Computed values

Crystal, Case, Functional, Remark, Log10 of the uptake rate on H-terminated Ge over that on HfO2 (150 °C), Log10 of the uptake rate on H-terminated Ge over that on HfO2 (250 °C), Log10 of the uptake rate on H-terminated Ge over that on HfO2 (350 °C)
H-passivated Ge(100)-2×1 surface (one H per dimer atom) relative to amorphous HfO₂ with 6.7 OH groups per nm², "initial uptake of tetrakis(dimethylamido)hafnium with no inhibitor, 10 Pa precursor partial pressure", transition-state theory on r2SCAN+rVV10 (no better than guessing on published processes), "this method missed its lab check on sticking probabilities; first steps on ideal surfaces, not a film's selectivity; one patch of a glass that a learned potential made; this approach missed its lab check on selectivity", -2.6, -3.3, -3.8